Simulation summary

interstitial H in amorphous Ga-Zn oxide (Ga:Zn = 2:1), 168-atom sample no. 3
functional: r²SCAN + transition-state theory
remark: a learned potential made the glass; not checked against measurements
isotope ratio of diffusion coefficients DH/DD at T = 100 °C: 1.9

clean C54 TiSi2(001) surface, W atom (in Cl3W; bonded to 3 Cl, and to 2 Si and 2 Ti of the surface) of reacted WCl6 (split into Cl3W (on Si and Ti) and 3 × Cl (on Ti)), coverage 0.64 per nm²
functional: PBEsol ΔSCF on r²SCAN+rVV10 geometries
remark: not checked against measurements; the thin slab distorts; the surface is metastable, as it has a lower form; other products may be lower; less sure for a transition metal in a compound
XPS chemical shift of W 4f7/2 vs. W bonded to 6 Cl in WCl6(g) (adsorbate-free surface work function added): -7.39 eV